Calculated properties

compound & case & theory & coordination bond length Pd-O, central atom to ligand [Å] & coordination bond length Pd-N, central atom to ligand [Å] & central Pd atomic charge from intrinsic atomic orbitals [e] & QTAIM charge on the central Pd [e] \\
\hline
gaseous Pd(dmap)2 & dmap: 1-dimethylamino-2-propoxo & PBE0-D3(BJ) & 1.984 & 2.054 & 0.74 & 0.80 \\